Calculated properties

At the r2SCAN+rVV10 level, an individual titanium atom adsorbed on the (111) surface of copper under an equibiaxial compressive strain of 3% shows an adatom–Cu bond length (shortest) at the lowest-barrier diffusion transition state of 2.45 Å, a height above the topmost atom of the clean surface at the saddle point of the lowest-barrier hop of 1.93 Å, a Bader charge at the saddle point for the most favorable hop of 1.00 e and a magnitude of the adatom's Hirshfeld magnetic moment (spin only) at the easiest hop's transition state of 1.90 Bohr magnetons.